Calculated properties

[RPBE] Si substituting for Ti at the (131) twin boundary in C54 TiSi2, 1.37 solute atoms per nm², with a the shortest axis and c the longest (remark: not checked against measurements): E_seg at the most stable site vs. the same site type in bulk TiSi2 (negative if bound) = -1.17 eV